DFT results

According to PBEsol on r²SCAN geometries, the γ-line for a rigid shift of 1/2[1-10] on the (111) plane of indium(III) antimonide (InSb) [F-43m] (shuffle-type slip, both in-plane axes shortened by 2%) (remark: not checked against measurements) has a γ_usf with in-plane atomic positions held fixed and relaxation along the plane normal of 563 mJ/m².

At the LDA on r²SCAN geometries level, shear displacement by [010] across the (101) plane in palladium monosilicide (PdSi) [Pnma] (slip between adjacent atomic layers 1.55 Å apart, cell setting with b < a < c) (remark: not checked against measurements) shows a γ_usf with in-plane atomic positions held fixed and relaxation along the plane normal of 1162 mJ/m².

At the RPBE on r²SCAN geometries level, slip by 1/6[11-2] on (111) in Cu3Au [Pm-3m] (between atomic planes 2.09 Å apart, under 3% compressive strain along the plane's normal, counting the work against that constant stress) (remark: not checked against measurements) shows a γ_usf with in-plane atomic positions held fixed and relaxation along the plane normal of 224 mJ/m² and a generalised stacking fault energy at complete slip, with relaxation restricted to the normal direction of 170 mJ/m².

At the PBEsol on r²SCAN geometries level, the γ-line for a rigid shift of 1/2[1-10] on the (111) plane of lead(II) telluride (PbTe) [Fm-3m] (remark: not checked against measurements; the crystal is soft or unstable, so it depends on the cell's height) shows a γ_usf with in-plane atomic positions held fixed and relaxation along the plane normal of 555 mJ/m².